Compound, Space group, Case, Theory, Volume [Å³ per atom]
HfSnSe4, "P-3m1, #164", biaxially strained by +1% in the (0001) plane, DFT-LDA, 24.4